PET-OMAD-S (machine-learned potential) run on Na2SnZrS4 [P2/m] finished: lowest optical phonon at the zone centre (negative if imaginary) = 70.35 cm⁻¹
MACE-MPA-0 (machine-learned potential) run on monoclinic Ca2AuGa3 [Cm, #8], uniaxially strained by -0.8% along [001] finished: lowest optical phonon at the zone centre (negative if imaginary) = 56.54 cm⁻¹
DFT-PBEsol run on cubic MgYAgCu [F-43m, #216] finished: lowest optical phonon at the zone centre (negative if imaginary) = 78.04 cm⁻¹, electrons' mean free path at 300 K = 4.088 nm
SevenNet-0 (machine-learned potential) run on hexagonal BaCaCO3F2 [P6_3/mmc, #194] finished: lowest optical phonon at the zone centre (negative if imaginary) = 45.43 cm⁻¹